Calculated properties

- Ni7Ti4Ge6 [Im-3m]: HSE06 hybrid DFT density of states within about 0.4 eV of the Fermi energy 0.629 states/eV per atom
- Zr6PdSn2 [P31m], Bi substituting for Sn, 1 in 6: PET-OMat-S (machine-learned potential) energy of substitution 0.46 eV
- lautite (CuAsS) [Pnma]: PBEsol+D3(BJ) density of states within about 0.4 eV of the Fermi energy 0.101 states/eV per atom
- gamma'-molybdenum monocarbide, substitutional Ti on the Mo site (site 1 of 2), 1/16 substitution: r2SCAN meta-GGA energy of substitution 0.23 eV
- InRh3Mg3 [R-3m], substitutional Cu on the Rh site, 1/12 substitution: HSE12 density of states within about 0.4 eV of the Fermi energy 0.177 states/eV per atom
- CuAuCaGe2(100) surface [I-4m2], 8.5 Å slab: HSE03 (remark: doubtful: it includes the strain energy of another functional's geometry) specific surface energy 0.94 J m⁻²
- InZn3Pt4Sr2 [P-4m2], neutral Sr antisite on the Pt site (site 1 of 3), 30 atoms per supercell: DFT (PBEsol) density of states within about 0.4 eV of the Fermi energy 0.418 states/eV per atom
- Be4SeO7 [R3]: DFT (PBEsol) V/N 8.3 Å³ per atom
- In4Cu4Se7S [Imm2]: HSE06 hybrid DFT strong optical absorption onset E_onset at 10 μm⁻¹ 2.044 eV, reflectance R at λ = 589 nm 27.38 %, real refractive index (589 nm) 3.100, optical extinction coefficient at a wavelength of 589 nm 0.513, real refractive index (193 nm) 2.404, optical extinction coefficient at a wavelength of 193 nm 1.980
- monoclinic zirconium oxide [P2_1/c], substitutional Au on the Zr site, 1/8 substitution: r²SCAN+D3(BJ) energy of substitution 12.97 eV
- Al2In4Sr3(010) surface [C2/m], 4.9 Å slab: HISS density of states within about 0.2 eV of the Fermi energy 0.419 states/eV per atom
- Ga2ZnV, (100)-oriented slab, slab thickness of about 9 Å: HSE06 hybrid DFT (remark: doubtful) E_vac − E_F 4.25 eV
- HgCdTe2(110) surface [I-42d], 9.2 Å slab: DFT (PBEsol) specific surface energy 0.22 J m⁻²
- GaTlF6 [R-3], neutral vacancy on the Tl sublattice, 32 atoms per supercell: r2SCAN meta-GGA mean radial displacement of the defect's first coordination shell (positive outward) 0.099 Å, largest atomic shift in the host crystal 0.126 Å
- Ni5Pd2Pt2(100) surface [C2/m], 10.4 Å slab: AM05 net spin moment 0.56 μB per atom
- In5AgCa2 [I4/mmm], neutral vacancy on the Ca sublattice, 32-atom simulation cell, with respect to the elemental phases: DFT (PBEsol) formation energy E_f 1.93 eV
- Al5W [P6_322], substitutional Zn on the W site, 1/8 substitution: DFT (PBEsol) density of states within about 0.4 eV of the Fermi energy 0.265 states/eV per atom
- Al4In2AsSb5 [P1], substitutional Sn on the In site (next to 1 As and 3 Sb), 1/4 substitution: HSE06 hybrid DFT calculated max. energy gap near E_F 0.640 eV, calculated occupied-unoccupied gap 0.000 eV
- InGaNAs [Cm], (010) surface, 3.7 Å film: HSE12s calculated E_g^dir 2.351 eV
- GaNi2Pt [I-4m2]: PET-OMat-S (machine-learned potential) bulk modulus B_0 188 GPa
- AlFe2Ti3 [P4/mmm]: LAK (remark: doubtful: a missing or small moment may come from starting with too little spin, or none) density of states within about 0.4 eV of the Fermi energy 0.653 states/eV per atom
- ZnAl2Te4 [P-42m], In substituting for Al, 1 in 8: SevenNet-l3i5 (machine-learned potential) energy of substitution 0.37 eV
- CdK2SiTe4(100) surface [I-42m], 8.5 Å slab: HSE06 hybrid DFT electron affinity χ 3.38 eV
- AgMg3Sr4(110) surface [P4/mmm], 14.3 Å slab: HSE06 hybrid DFT calculated band-gap energy 0.00 eV
- InCd2AgS4 [I-42m], substitutional Ti on the In site, 1/5 substitution: r²SCAN+rVV10 total magnetization of the cell 0.918 Bohr magnetons, maximum local spin moment 0.733 Bohr magnetons
- TiTa2 [I4/mmm], (110) surface, 9.3 Å film: PBEsol+SOC specific surface energy 2.33 J m⁻²
- Sn3Ge5 [P-43m]: DFT (PBEsol) density of states within about 0.4 eV of the Fermi energy 0.081 states/eV per atom
- HfK2H6(10-10) surface [P-62m], 5.4 Å slab: HSE06 hybrid DFT IP 4.27 eV
- Ga2Rb2As2O [C2/m]: optB88-vdW (remark: doubtful) direction-averaged hole mass m_h (harmonic mean) 0.433 m₀
- Pd3NbMg2 [P4/mmm]: HSE06 hybrid DFT density of states within about 0.2 eV of the Fermi energy 0.341 states/eV per atom
- TiSn4S5Se5 [Cm]: PET-OMAD-S+D3(BJ) (machine-learned potential) (remark: doubtful: it relaxed to a cell whose proportions differ from the given one's by over 8%) formation energy -0.61 eV/atom
- AuRbCsP [Ama2]: r²SCAN+D4 formation energy -0.54 eV/atom